Calculated properties

1. gas-phase ligand exchange Pt(CH3)3Cp + AlH3 → PtH(CH3)3 + AlH2Cp: r2SCAN-D4//ωB97X-D3(BJ) (remark: not checked against measurements; a species has a lower, rearranged form) heat of reaction ΔH at 298 K 69.9 kJ mol⁻¹
2. the gas-phase reaction GeF2Cl2 → GeF2Cl + Cl: a collision-limit estimate on ωB97M-V//PBE0-D3(BJ) (remark: not checked against measurements) common logarithm of an upper bound on the high-pressure-limit rate constant in s⁻¹ at 200 °C -24.6, common logarithm of an upper bound on the high-pressure-limit rate constant in s⁻¹ at 300 °C -17.2, common logarithm of an upper bound on the high-pressure-limit rate constant in s⁻¹ at 400 °C -12.1
3. gaseous AlCl3, 10 Pa in a N₂ background of 100 Pa: unimolecular rate theory on CCSD(T)//PBE0-D3(BJ) (remark: the same calculation in ωB97M-V missed its lab check on main-group rates; faster routes may be missing) log10 of the upper limit to the total single-step unimolecular decomposition rate in s⁻¹ at 100 °C -55.0, log10 of the upper limit to the total single-step unimolecular decomposition rate in s⁻¹ at 200 °C -39.3, log10 of the upper limit to the total single-step unimolecular decomposition rate in s⁻¹ at 300 °C -29.6, log10 of the upper limit to the total single-step unimolecular decomposition rate in s⁻¹ at 400 °C -23.4
4. LaF₃(0001) slab, reaction La* + 3 F* + Si(CH3)3(OCH3)(g) → La vacancy + LaF2(OCH3)(g) + SiF(CH3)3(g) at a top La atom (originally bonded to 9 F), cell area 1.33 nm²: ωB97M-V//r2SCAN+rVV10 (remark: r2SCAN+rVV10 missed its lab check on which materials etch) overall reaction energy per atom removed 6.62 eV
5. amorphous In2O3, O atom (bonded to 4 In; 2.79 Å from the defect) at an O vacancy holding two H (charge 0; as two H on metals; the missing O was bonded to 4 In; nearest metals In at 2.1 Å, In at 2.4 Å, In at 2.7 Å, In at 2.8 Å and In at 3.5 Å): DFT-r2SCAN (remark: not checked against measurements; a learned potential made the glass; includes a lasting rearrangement of the glass; with the core hole its sign may differ) initial-state chemical shift of the O 1s binding energy from its mean in the defect-free film 0.01 eV, defect-induced initial-state shift in the O 1s binding energy of the same atom -0.04 eV
6. clean Mo(110), reaction [C5H14NSi]* + InMe3 → Me* + [C5H14NSi]InMe2* (InMe3 = trimethylindium) at a full inhibitor layer of (dimethylamino)trimethylsilane (bound by SiMe3(NMe2) → SiC5H14N* + ½ H2; 2.0 per nm²), supercell area of 1.54 nm²: optB88-vdW//r2SCAN+rVV10 (remark: not checked against measurements; from a constrained structure, not a true saddle) apparent barrier (transition state vs. separated reactants) 0.32 eV, ΔE‡ (from the adsorbed state) 0.86 eV
7. SiH₃O elimination from gaseous SiF(OSiH₃)⁺ yielding SiF⁺: ωB97M-V//ωB97X-D3(BJ) (remark: not checked against measurements) energy change on dissociation at 0 K 3.33 eV
8. amorphous InGaZnO₄ with one O atom replaced by F, on the oxygen site formerly bound to gallium at 1.86 Å, indium at 2.17 Å and zinc at 2.18 and 2.19 Å, Fermi energy at the conduction band edge, with respect to ½F₂ and ½O₂: DD-PBE0 (remark: a learned potential made the glass; not checked against measurements; one site in one model) defect formation energy, q = +1 -0.49 eV, defect formation energy, q = -1 -0.11 eV
9. the gas-phase reaction Al(N(CH3)2)Cl2 → AlCl2 + N(CH3)2: rev-vdW-DF2//PBE0-D3(BJ) (remark: not checked against measurements) ΔH_rxn at 298 K 361.1 kJ mol⁻¹
10. clean TiN(100), reaction Ru(EtCp)(dmpd) → C14H19Ru* + H* (by C-H scission, with the H going to the surface's N; Ru(EtCp)(dmpd) = (2,4-dimethylpentadienyl)(ethylcyclopentadienyl)ruthenium), supercell area of 1.16 nm²: r2SCAN+rVV10 (remark: this method missed its lab check on barriers) ΔE‡ (from the adsorbed state) 1.10 eV, apparent barrier (transition state vs. separated reactants) -0.08 eV
11. diffusion of the Co self-interstitial along the coincidence interface of B20 CoSi(001) with Ti-terminated TiN(111), 6:15 lattice match, 0° rotation, strains of 1.5% and -2.4% in TiN: DFT-r2SCAN (remark: this method missed its lab check; an idealized interface; the defect's lowest form includes an antisite, and might come apart; the host has moments that may be an artifact; not relaxed in its magnetic state; the interface was relaxed in a higher electronic state) activation energy for migration along [100] 1.89 eV, activation energy for migration along [010] 1.89 eV, minimum migration barrier over directions, relative to the bulk value 0.49 eV, migration barrier in the easiest direction minus the bulk's, plus the segregation energy -2.68 eV
12. trisilylamine adsorbed on bare Si0.5Ge0.5(100), with buckled dimers (p(2×2)), coverage 0.82 per nm², intact: r2SCAN+rVV10 (remark: one random arrangement of the alloy; at best metastable, as a reacted form is lower in r2SCAN+rVV10) E_def(surface) 0.35 eV, distortion energy of the adsorbate, E_dist,ads 0.66 eV, adsorbate-slab interaction energy, excluding deformation energies -2.04 eV, Ec^nl contribution to E_ads -0.48 eV
13. α-cristobalite SiO2(101) with 4.9 Si-CH3 per nm², band of the umbrella of CH3 bonded to Si (mixed with the Si-C stretch of CH3 bonded to Si; 8 modes per cell), simulation cell of 1.6 nm²: rev-vdW-DF2 (remark: such values missed their lab check in r2SCAN+rVV10) harmonic band position averaged over modes with intensities as weights 1251 cm⁻¹
14. gaseous C2F6, name: hexafluoroethane: binary-encounter-Bethe (BEB) theory on Hartree-Fock orbitals with an ωB97M-V threshold (remark: not checked against measurements; its ionization threshold is unsure) electron energy at which the ionization cross section peaks 130 eV
15. Al₂Y (space group Fd3̄m), Al-rich by 0.2 at.%: RPBE + transition-state theory with r2SCAN vibrations (remark: the same calculation in r2SCAN missed its lab check on diffusion in compounds; a lower path may exist) Arrhenius activation energy of the mass-transport diffusion coefficient of complete formula units (not a tracer coefficient) at 300 °C 2.27 eV, base-10 logarithm of the diffusion coefficient for net transport of the compound as whole formula units, non-tracer, in cm²/s, at 100 °C -33.4, base-10 logarithm of the diffusion coefficient for net transport of the compound as whole formula units, non-tracer, in cm²/s, at 300 °C -24.0, base-10 logarithm of the diffusion coefficient for net transport of the compound as whole formula units, non-tracer, in cm²/s, at 400 °C -20.6
16. amorphous In-Ga-Zn oxide (In:Ga:Zn = 5:1:6), O atom (neighbours In at 2.05 Å (which has 3 O), In at 2.08 Å (5 O), In at 2.22 Å (6 O); 3.63 Å from the defect) at an O vacancy (charge +1; the missing O was bonded to 2 In and 2 Zn; nearest metals In at 2.0 Å, Zn at 2.1 Å, In at 2.2 Å, Zn at 2.6 Å and Ga at 3.6 Å): HSE06 on r2SCAN geometries (remark: not checked against measurements; a learned potential made the glass; this form is never the stable one in HSE06) ¹⁷O isotropic hyperfine coupling constant -34.0 MHz, ¹⁷O hyperfine principal value (smallest in magnitude) -21.4 MHz, principal value of A(¹⁷O) with the second-largest magnitude -22.0 MHz, principal ¹⁷O HFCC (largest in magnitude) -58.7 MHz
17. Ir(111), with a quarter layer of O in fcc hollows (2×2), F atom (bonded to Mo; one of 4 alike) of intact adsorbed MoF6, coverage 0.98 per nm²: r2SCAN ΔSCF on r2SCAN+rVV10 geometries (remark: its lab check passed, but had no case like this; partly dissociated, with a bond stretched by over 18%; a bond of the surface opens) F 1s BE (vs. EF, one-point calibration to experiment) 682.93 eV
18. aqueous cleavage of the Ti-N bond of Ti(OH)3-NHTi(OH)3 (a cluster model of the oxidised surface of a nitride of Ti) by NH2OH (by its O), microsolvated by 3 extra waters, 1 mol/L etchant, metal binds the entering ligand first: ωB97M-V/C-PCM//B3LYP-D4 (remark: this method missed its lab check; the change with temperature is unreliable; rough, as its top isn't a saddle; the metal has fewer neighbors than in many solids, so may react far more easily than its film; the metal may hold too few waters; ωB97M-V's barriers on metals are below measured ones; forms with a further bridge, which can be much lower, were left out) base-10 logarithm of the per-bond Eyring rate in s⁻¹ at 80 °C and an etchant concentration of 1 mol L⁻¹ 7.9
19. (0001)-oriented AlN whose top aluminum layer is 75% NH₂-capped and 25% NH₃-capped, etch step *Al + *NH2 + HF(g) + H2O(g) → *Al-F + H2O(g) + NH3(g) (HF turning NH2 into NH3, with H2O as the proton's relay), in-plane cell area of 1.00 nm²: RPBE//r2SCAN+rVV10 (remark: not checked against measurements; includes a rearrangement after desorption; the polar slab has an unscreened field) effective activation energy Ea,eff (largest rise from any state to any subsequent state, desorption included) 1.97 eV
20. gaseous Nb(NH2)2⁻, triplet, anion of: diamidoniobium: ωB97X-D3(BJ) Nb–N interatomic distance (central atom to ligand) 2.014 angstrom, nitrogen–niobium–nitrogen angle 146 °
21. self-trapped holes (a peroxide at charge +2) in amorphous In-Ga oxide (In:Ga = 1:2), on atoms within a few Å of an O site at the top of the valence band, originally bonded to Ga at 1.95 Å, In at 2.14 Å, In at 2.23 Å: HISS (remark: a learned potential made the glass; not checked against measurements, and a related check on crystals missed; a single hole may be bound too weakly; one site in one model) (+1/+2) thermodynamic transition level below the conduction band edge 1.66 eV, donor ionization energy (0/+1) 2.22 eV, (+1/+2) thermodynamic transition level above the valence band edge 2.22 eV, (0/+1) thermodynamic transition level above the valence band edge 1.65 eV
22. SiI₃N(CH₃)₂ on the Si-terminated (111) surface of C54-phase TiSi₂: rev-vdW-DF2 shortest I–Ti bond length between adsorbate and surface 3.13 angstrom, d_C–N of the adsorbed species 1.47 angstrom, d_N–Si of the adsorbed species 1.73 angstrom, longest Si-I bond length in the adsorbate 2.52 angstrom
23. trisilylamine adsorbed on hydroxylated anatase TiO2(001), with 4.7 terminal OH per nm², coverage 0.78 per nm², intact: r2SCAN+rVV10 (remark: the real surface's reconstruction is left out) shortest bond from adsorbate N to surface Ti 2.26 angstrom, shortest bond from adsorbate H to surface Ti 1.93 angstrom, shortest bond from adsorbate Si to surface O 1.68 angstrom, largest Si-N bond length change, adsorbed minus free molecule 0.181 angstrom, largest Si-H bond length change, adsorbed minus free molecule 0.171 angstrom
24. GaP (space group F4̄3m), (111) ISF, normal strain of +3% across the plane (positive = tensile), σ⊥ held at the resulting value and its work included, one per 45 Å in a periodic cell: TASK on r2SCAN geometries (remark: not checked against measurements) calculated BGN 0.017 eV, valence band maximum relative to that of the perfect crystal 0.016 eV, conduction band minimum relative to that of the pristine bulk 0.000 eV